DFT results

Q: What does r2SCAN+rVV10//rev-vdW-DF2 give for CHCCHCHCC_ads on ruthenium (10-11) (remark: the same calculation in rev-vdW-DF2 missed its lab check)?
A: The reaction energy of formation from gaseous CH$_4$ and gaseous H$_2$ is 5.59 eV.

Q: What does hybrid DFT (HSE06) give for O interstitial in amorphous InGaZnO$_4$ (at a site where it rests at charge 0 as a peroxide ion, with O bonded to Ga at 1.94 Å, In at 2.21 Å, and O bonded to In at 2.10 Å, Zn at 2.17 Å, Fermi level at the conduction band minimum, against ½O2) (remark: a learned potential made the glass; not checked against measurements, and a related check on crystals missed; a single hole may be bound too weakly; one site in one model)?
A: The E^f (q = -1) is 0.07 eV.

Task: estimate the DFT (r2SCAN) result for substitutional F on the O site in amorphous Ga-Zn-O (Ga:Zn = 5:1) (O site, d(Ga–O) = 1.85, 1.85, 1.89 Å in the defect-free cell, E$_F$ = E$_{CBM}$, chemical potentials from ½F$_2$ and ½O$_2$) (remark: a learned potential made the glass; not checked against measurements; one site in one model; the ion has left its site, so it's more like an interstitial near a neutral vacancy).
Answer: E^f (q = -1) 0.52 eV

Q: What does RPBE//rev-vdW-DF2 give for BH$_2$_ads on molybdenum (110) (remark: the same calculation in rev-vdW-DF2 missed its lab check)?
A: The reaction energy of formation from gaseous BH$_3$ and gaseous H$_2$ is -2.05 eV.

Task: estimate the r2SCAN+rVV10//rev-vdW-DF2 result for Al/Sc-terminated Al$_3$Sc(111) with adsorbed CH$_3$CH$_2$CH$_2$C (remark: the same calculation in rev-vdW-DF2 missed its lab check).
Answer: reaction energy of formation from gaseous CH$_4$ and gaseous H$_2$ 3.48 eV

Q: What does RPBE//rev-vdW-DF2 give for Al(N(CH$_3$)$_2$)3I/γ-TiAl(110) (Al-terminated) (remark: the same calculation in rev-vdW-DF2 missed its lab check)?
A: The formation energy referenced to solid Al and gas-phase CH$_4$, NH$_3$, HI and H$_2$ is 4.60 eV.

Q: What does rev-vdW-DF2 give for Si-terminated IrSi(011) with adsorbed cyclo[CH(SiCl)CHCHCHCH] (axes b < a < c) (remark: this method missed its lab check)?
A: The formation energy ΔE$_f$ with respect to gaseous HCl, SiH$_4$, CH$_4$ and H$_2$ is 2.60 eV.

Q: What does hybrid DFT (HSE06) give for an O vacancy in amorphous In-Ga-Zn oxide (In:Ga:Zn = 3:2:1) (mean over 3 sites with 2 In + 1 Ga around the O site, Fermi level at the conduction band minimum, against ½O2) (remark: a learned potential made the glass; not checked against measurements; some of its traps are shallow in r2SCAN, and may ionise in a larger cell)?
A: The E^f (q = 0) is 3.26 eV.

Task: estimate the DFT (r2SCAN) result for substitutional F on the O site in amorphous In-Zn-O (In:Zn = 1:3) (former O site (4 × Zn, originally 1.92, 1.96, 1.99, 2.02 Å), E$_F$ at CB edge, vs. 1/2 F$_2$ and 1/2 O$_2$) (remark: a learned potential made the glass; not checked against measurements; one site in one model; includes a lasting rearrangement of the glass).
Answer: E^f (q = +1) -1.72 eV

Q: What does DD-PBE0 give for interstitial O in amorphous In-Ga-O with an In/Ga atomic ratio of 1/2 (at a site where it rests at charge 0 as a peroxide ion, with O bonded to Ga at 1.82 Å, and O bonded to Ga at 1.81 Å, Ga at 2.22 Å, Fermi level at the conduction band minimum, against ½O2) (remark: a learned potential made the glass; not checked against measurements, and a related check on crystals missed; a single hole may be bound too weakly; one site in one model; includes a lasting rearrangement of the glass; a lower form of another sort isn't counted)?
A: The E^f (q = -1) is 0.00 eV.

Task: estimate the optB88-vdW//rev-vdW-DF2 result for Ta(CH3) adsorbed on N-terminated ε-TaN(10-11) (remark: the same calculation in rev-vdW-DF2 missed its lab check).
Answer: ΔE$_f$ (vs. Ta(s), CH$_4$(g), H$_2$(g)) 0.79 eV

Q: What does optB88-vdW//rev-vdW-DF2 give for cyclic CCCH$_2$CH$_2$CCHCH$_2$CH adsorbed on the Rh(211) surface (remark: the same calculation in rev-vdW-DF2 missed its lab check)?
A: The reaction energy of formation from gaseous CH$_4$ and gaseous H$_2$ is 7.31 eV.

Task: estimate the r2SCAN+rVV10//rev-vdW-DF2 result for adsorbed TaI on Si-terminated TaSi$_2$(10-12) (remark: the same calculation in rev-vdW-DF2 missed its lab check).
Answer: ΔE$_f$ (vs. Ta(s), HI(g), H$_2$(g)) -1.95 eV

Q: What does HSE06 (relaxed in HSE06) give for an O vacancy holding two H in amorphous In-Ga oxide (In:Ga = 2:1) (mean over sites, Fermi level at the conduction band minimum, against ½O2 and ½H2) (remark: a learned potential made the glass; not checked against measurements)?
A: The E^f (q = +2) is 2.37 eV and the E^f (q = 0) is 4.06 eV.

Task: estimate the optB88-vdW//rev-vdW-DF2 result for cyclo[CH(SiH)CHCHCHCH] adsorbed on Si-terminated ZrSi2(021) (axes c < a < b) (remark: the same calculation in rev-vdW-DF2 missed its lab check).
Answer: energy of formation from SiH$_4$(g), CH$_4$(g) and H$_2$(g) 4.80 eV

Task: estimate the optB88-vdW//rev-vdW-DF2 result for AlH$_2$(N(CH$_3$)$_3$)/Ni(111) (remark: the same calculation in rev-vdW-DF2 missed its lab check).
Answer: formation energy taking Al(s), CH$_4$(g), NH$_3$(g) and H$_2$(g) as the reference states -0.15 eV